Q: What does DFT (r2SCAN) give for indium incorporated on the zinc sublattice in Al2Zn2MgBa in #164 (1 of 8 replaced)?
A: The energy of substitution is 0.02 eV.

Task: estimate the MACE-MPA-0 (machine-learned potential) result for gallium incorporated on the germanium sublattice in TiGeO4 in #65 (1 of 4 replaced).
Answer: energy of substitution 0.68 eV

Q: What does r²SCAN+D4 give for Se substituting for S (site 3 of 4) in HgZn3S4 in Pm (1 in 16)?
A: The energy of substitution is 0.33 eV.

Q: What does hybrid DFT (HSE06) give for zirconium incorporated on the hafnium sublattice in HfK2PoO6 in #225 (1 of 4 replaced)?
A: The energy of substitution is 0.07 eV.

Q: What does r²SCAN+SOC give for zinc incorporated on the indium sublattice in In3Au2PtSc3 in #157 (1 of 9 replaced) (remark: doubtful: it includes the strain energy of another functional's geometry)?
A: The energy of substitution is 0.37 eV.

Q: What does DFT-PBEsol give for chlorine incorporated on the selenium sublattice (site 3 of 7) in ordered ZnS0.125Se0.875 in #156 (1 of 21 replaced)?
A: The energy of substitution is 1.27 eV.

Q: What does OFR2 give for selenium incorporated on the oxygen sublattice (site 3 of 4) in hexagonal GaYO3 in #185 (1 of 18 replaced) (remark: doubtful: it includes the strain energy of another functional's geometry)?
A: The energy of substitution is 4.26 eV.

Task: estimate the optB88-vdW result for rhodium incorporated on the germanium sublattice in rutile GeO2 in #136 (1 of 8 replaced) (remark: doubtful: it includes the strain energy of another functional's geometry).
Answer: energy of substitution 2.70 eV

Q: What does DFT-PBEsol give for rhenium incorporated on the niobium sublattice in L12 Ru3Nb (1 of 8 replaced) (remark: doubtful)?
A: The energy of substitution is 0.49 eV.

Task: estimate the DFT (r2SCAN) result for lead incorporated on the scandium sublattice in ScK3Cl6 in #148 (1 of 4 replaced).
Answer: energy of substitution 6.16 eV

Q: What does HSE06+D3(BJ) give for selenium incorporated on the sulfur sublattice (site 3 of 5) in PtSn4S10 in #164 (1 of 30 replaced) (remark: doubtful: it includes the strain energy of another functional's geometry)?
A: The energy of substitution is 0.30 eV.

Q: What does r²SCAN+rVV10 give for gallium incorporated on the palladium sublattice in SnPdSe3 in #12 (1 of 6 replaced)?
A: The energy of substitution is 0.22 eV.

Task: estimate the PET-OMat-S (machine-learned potential) result for platinum incorporated on the palladium sublattice (site 3 of 3) in InPd4La2Si3 in #115 (1 of 16 replaced).
Answer: energy of substitution -0.50 eV

Task: estimate the PET-OMat-S (machine-learned potential) result for Ag substituting for Pt (13-fold site) in Pt2PdGe in Fmmm (1 in 16).
Answer: energy of substitution 0.59 eV

Q: What does DFT (r2SCAN) give for Zr substituting for Ti (8-fold site) in Ti4WRu3 in P4/mmm (1 in 16)?
A: The energy of substitution is 0.56 eV.

Q: What does r²SCAN+rVV10 give for hafnium incorporated on the scandium sublattice in ScRa2SbO6 in #225 (1 of 4 replaced)?
A: The energy of substitution is 1.49 eV.